According to DFT (r2SCAN), a ferroelectric NaNO₂(110) slab (11.9 Å film) has an ionization potential of 6.0 eV.
According to DFT (r2SCAN), Ge₃₁P (No. 217) has a DOS within ~0.4 eV of EF of 0.190 states/eV per atom.
At the SevenNet-l3i5 (machine-learned potential) level, NbTiSi₄ (No. 38) shows a volume of 15 Å³ per atom.
According to DFT (PBEsol), a sheet of WMoO4 has an ionization potential of 6.5 eV.
At the DFT (PBE) level, NbZrN₂ (No. 187) shows a DOS within ~0.2 eV of EF of 0.393 states/eV per atom and a mean Fermi velocity ⟨vF⟩ of 4.154 10⁵ m/s.
According to DFT-LDA, In₃AlSc₂N₆ (No. 12) has a formation energy per atom of -1.0 eV per atom.
According to vdW-DF-cx, a Ni₃CoSi₄(100) slab (No. 11) (7.7 Å film) has a DOS within ~0.2 eV of EF of 0.479 states/eV per atom.
According to DFT (PBEsol), PtZrSi₂ (No. 31) has a formation energy per atom of -0.8 eV per atom.
According to SevenNet-l3i5+D3(BJ) (machine-learned potential), InSiGeNbO₈ (No. 119) has an isotropic shear modulus μ (Hill approximation) of 73.70 GPa, a polycrystalline Young's modulus (Hill) of 197.2 GPa, a stiffness matrix element C11 of 341.5 GPa, a stiffness matrix element C12 of 81.99 GPa, a stiffness matrix element C13 of 144.5 GPa and a stiffness matrix element C33 of 425.2 GPa.
At the HSE06@PBE level, a Sn-on-Ge substitution in a sheet of MgGeBr₆ (1 in 4) shows an ionization potential of 8.0 eV.
According to DFT (PBE), MnTi₃O₈ (No. 186) has a highest spin magnetic moment among all atomic sites of 2.758 Bohr magnetons.
At the DFT (PBE) level, a neutral Ta vacancy in wolframite InTaO4 (P2/c) (24-atom cell) shows a theoretical maximum gap around the Fermi energy of 2.948 eV and a theoretical E_gap (HOMO-LUMO) of 0.021 eV.